ωB97M-V//ωB97X-D3(BJ) gives the product complex for the gas-phase ligand-exchange reaction MoOF4 + Zn(C2H5)2 → MoO(C2H5)F3 + Zn(C2H5)F (singlet) (remark: not checked against measurements) an enthalpy at 298 K relative to the separated reactants of -112.9 kJ/mol.
r2SCAN-D4//ωB97X-D3(BJ) predicts that the prereaction complex for the ligand exchange Nb(C2H5)F4(g) + Zn(C2H5)2(g) → Nb(C2H5)2F3(g) + Zn(C2H5)F(g) (singlet) (remark: not checked against measurements) has an enthalpy at 298 K relative to the separated reactants of -21.7 kJ/mol.
PW6B95-D3(BJ)//ωB97X-D3(BJ) predicts that the reactant complex of the gas-phase oxidative addition Ir(MeCp) + Cl2 → Ir(MeCp)Cl2 (triplet) (remark: not checked against measurements; strong spin-orbit coupling is left out) has an enthalpy at 298 K relative to the separated reactants of -13.9 kJ/mol.
ωB97M-V//ωB97X-D3(BJ) gives the reactant complex of the gas-phase abstraction Ta(CH3)3Cl2 + OH → Ta(CH2)(CH3)2Cl2 + H2O (doublet) (remark: not checked against measurements) an enthalpy at 298 K relative to the separated reactants of -198.4 kJ/mol.
ωB97M-V//ωB97X-D3(BJ) gives the WCl5···H2O2 precursor complex on the gas-phase protolysis pathway to W(OOH)Cl4 + HCl (doublet) (remark: not checked against measurements; strong spin-orbit coupling is left out) an enthalpy at 298 K relative to the separated reactants of -63.1 kJ/mol.
ωB97M-V//ωB97X-D3(BJ) predicts that the product complex of the gas-phase ligand exchange Ru(Me-amd)2(CO)2 + SiH2I2 → Ru(Me-amd)I(CO)2 + SiH2IN(C(CH3)(NCH3))(CH3) (singlet; Me-amd: N,N'-dimethylacetamidinate) (remark: not checked against measurements) has an enthalpy at 298 K relative to the separated reactants of -127.9 kJ/mol.
PW6B95-D3(BJ)//ωB97X-D3(BJ) predicts that an intermediate species in the vapor-phase ligand exchange of Sn(C2H5)Cl with Zn(C2H5)2 producing Sn(C2H5)2 and Zn(C2H5)Cl (singlet, with both the old and the new bonds, off the path) (remark: not checked against measurements) has an enthalpy at 298 K relative to the separated reactants of -63.4 kJ/mol.
PW6B95-D3(BJ)//ωB97X-D3(BJ) predicts that the reactant complex of the gas-phase protolysis Cu(dmap)2 + HCOOH → Cu(HCOO)(dmap) + Hdmap (doublet; Hdmap: 1-dimethylamino-2-propanol, dmap: 1-dimethylamino-2-propoxide) (remark: not checked against measurements) has an enthalpy at 298 K relative to the separated reactants of -64.7 kJ/mol.
r2SCAN-D4//ωB97X-D3(BJ) gives an intermediate of the gas-phase ligand exchange Ru(acac)2(CO)2 + Al(CH3)2Cl → Ru(acac)Cl(CO)2 + Al(acac)(CH3)2 (singlet, with both the old and the new bonds; acac: acetylacetonate) (remark: not checked against measurements) an enthalpy at 298 K relative to the separated reactants of -85.4 kJ/mol.
ωB97M-V//ωB97X-D3(BJ) predicts that the product complex for the gas-phase ligand-exchange reaction SiHCl3 + Ga(CH3)3 → SiHCl2CH3 + Ga(CH3)2Cl (singlet) (remark: not checked against measurements) has an enthalpy at 298 K relative to the separated reactants of -101.1 kJ/mol.
ωB97M-V//ωB97X-D3(BJ) gives the initial complex formed between Nb(CH3)3Cl2 and SiCl2 in the gas phase en route to the insertion product Nb(SiCl2CH3)(CH3)2Cl2 (singlet) (remark: not checked against measurements) an enthalpy at 298 K relative to the separated reactants of -17.5 kJ/mol.
r2SCAN-D4//ωB97X-D3(BJ) predicts that an intermediate of the gas-phase ligand exchange Ru(acac)2(CO)2 + BH3 → RuH(acac)(CO)2 + BH2OC(CH3)(CHC(CH3)(O)) (singlet, with both the old and the new bonds; acac: acetylacetonate) (remark: not checked against measurements) has an enthalpy at 298 K relative to the separated reactants of -101.2 kJ/mol.
r2SCAN-D4//ωB97X-D3(BJ) gives an intermediate species in the vapor-phase ligand exchange of Ti(CH3)Br3 with Al(CH3)3 producing Ti(CH3)2Br2 and Al(CH3)2Br (singlet, with both the old and the new bonds) (remark: not checked against measurements) an enthalpy at 298 K relative to the separated reactants of -21.6 kJ/mol.
PW6B95-D3(BJ)//ωB97X-D3(BJ) predicts that the reactant complex of the gas-phase abstraction Cu(P(CH3)3)(acac) + O → Cu(P(CH2)(CH3)2)(acac) + OH (triplet; acac: acetylacetonate) (remark: not checked against measurements) has an enthalpy at 298 K relative to the separated reactants of -166.7 kJ/mol.
PW6B95-D3(BJ)//ωB97X-D3(BJ) gives the InCl2I···HI precursor complex on the gas-phase protolysis pathway to InClI2 + HCl (singlet) (remark: not checked against measurements) an enthalpy at 298 K relative to the separated reactants of -27.5 kJ/mol.
PBE0-D3(BJ)//ωB97X-D3(BJ) predicts that the Ta(CH3)3Cl2···HI precursor complex on the gas-phase protolysis pathway to Ta(CH3)3ClI + HCl (singlet) (remark: not checked against measurements) has an enthalpy at 298 K relative to the separated reactants of -9.8 kJ/mol.
ωB97M-V//ωB97X-D3(BJ) predicts that an intermediate of the gas-phase reaction Hf(CH3)2Cp2 + SiCl(OSiH3)3 → Hf(CH3)2CpCl + Si(OSiH3)3(cyclo[CHCHCHCHCH]) (singlet, whose only reacting bonds are the old Hf-C and the new Si-C; second reactant: a molecular model of a chloride; surface modeled: silica) (remark: not checked against measurements) has an enthalpy at 298 K relative to the separated reactants of 127.6 kJ/mol.
r2SCAN-D4//ωB97X-D3(BJ) gives the product complex of the gas-phase ligand exchange AlHCl2 + AlH3 → AlH2Cl + AlH2Cl (singlet) (remark: not checked against measurements) an enthalpy at 298 K relative to the separated reactants of -136.6 kJ/mol.
ωB97M-V//ωB97X-D3(BJ) gives the reactant complex of the gas-phase ligand exchange MoO2(acac)2 + SiH2I2 → MoO2(acac)I + SiH2IOC(CH3)(CHC(CH3)(O)) (singlet; acac: acetylacetonate) (remark: not checked against measurements) an enthalpy at 298 K relative to the separated reactants of -30.0 kJ/mol.
PBE0-D3(BJ)//ωB97X-D3(BJ) predicts that the reactant complex of the gas-phase abstraction Cu(Me-amd) + OH → Cu(CH3NC(CH2)NCH3) + H2O (doublet; Me-amd: N,N'-dimethylacetamidinate) (remark: not checked against measurements) has an enthalpy at 298 K relative to the separated reactants of -290.8 kJ/mol.
PBE0-D3(BJ)//ωB97X-D3(BJ) predicts that the reactant complex of the gas-phase protolysis MoHCp2F + HF → MoCp2F2 + H2 (singlet) (remark: not checked against measurements) has an enthalpy at 298 K relative to the separated reactants of -66.0 kJ/mol.
PW6B95-D3(BJ)//ωB97X-D3(BJ) predicts that the gas-phase adduct of CuI with CH3CH2I preceding oxidative addition to form Cu(C2H5)I2 (singlet) (remark: not checked against measurements) has an enthalpy at 298 K relative to the separated reactants of -107.0 kJ/mol.
PW6B95-D3(BJ)//ωB97X-D3(BJ) predicts that the reactant complex of the gas-phase protolysis Ga(CH3)3 + HN(CH3)2 → Ga(N(CH3)2)(CH3)2 + CH4 (singlet) (remark: not checked against measurements) has an enthalpy at 298 K relative to the separated reactants of -80.6 kJ/mol.
PBE0-D3(BJ)//ωB97X-D3(BJ) gives the reactant complex of the gas-phase ligand exchange Ti(N(CH3)2)2Cl2 + AlH3 → TiH(N(CH3)2)2Cl + AlH2Cl (singlet) (remark: not checked against measurements) an enthalpy at 298 K relative to the separated reactants of -134.5 kJ/mol.
r2SCAN-D4//ωB97X-D3(BJ) predicts that the product complex of the gas-phase ligand exchange MoOF4 + Al(N(CH3)2)3 → MoO(N(CH3)2)F3 + Al(N(CH3)2)2F (singlet) (remark: not checked against measurements) has an enthalpy at 298 K relative to the separated reactants of -215.8 kJ/mol.
PBE0-D3(BJ)//ωB97X-D3(BJ) predicts that the product complex of the gas-phase ligand exchange Rh(hfac)(CO)2 + SiH2Cl2 → RhCl(CO)2 + SiH2ClOC(CF3)(CHC(CF3)(O)) (singlet; hfac: hexafluoroacetylacetonate) (remark: not checked against measurements) has an enthalpy at 298 K relative to the separated reactants of 5.2 kJ/mol.
r2SCAN-D4//ωB97X-D3(BJ) (ωB97X-V for some structures) gives the product complex for the gas-phase ligand-exchange reaction WOF4 + In(CH3)3 → WO(CH3)F3 + In(CH3)2F (singlet) (remark: not checked against measurements) an enthalpy at 298 K relative to the separated reactants of -118.6 kJ/mol.
r2SCAN-D4//ωB97X-D3(BJ) gives the product complex for the gas-phase ligand-exchange reaction RuHCl3 + SiH4 → RuH2Cl2 + SiH3Cl (singlet) (remark: not checked against measurements; a ground state's spin is unsure) an enthalpy at 298 K relative to the separated reactants of -135.2 kJ/mol.
PW6B95-D3(BJ)//ωB97X-D3(BJ) gives the reactant complex of the gas-phase protolysis Ti(OH)2Br2 + H2O → Ti(OH)3Br + HBr (singlet) (remark: not checked against measurements) an enthalpy at 298 K relative to the separated reactants of -38.4 kJ/mol.
ωB97M-V//ωB97X-D3(BJ) gives the product complex of the gas-phase protolysis Cu(dmap)2 + HI → Cu(dmap)I + Hdmap (doublet; Hdmap: 1-dimethylamino-2-propanol, dmap: 1-dimethylamino-2-propoxide) (remark: not checked against measurements) an enthalpy at 298 K relative to the separated reactants of -137.9 kJ/mol.
PW6B95-D3(BJ)//ωB97X-D3(BJ) predicts that the reactant complex of the gas-phase abstraction Zn(CH3)2 + NH2 → Zn(CH2)(CH3) + NH3 (doublet) (remark: not checked against measurements) has an enthalpy at 298 K relative to the separated reactants of -54.5 kJ/mol.
ωB97M-V//ωB97X-D3(BJ) gives an intermediate of the gas-phase ligand exchange In(C2H5)2F + Zn(C2H5)2 → In(C2H5)3 + Zn(C2H5)F (singlet, with both the old and the new bonds) (remark: not checked against measurements) an enthalpy at 298 K relative to the separated reactants of -79.9 kJ/mol.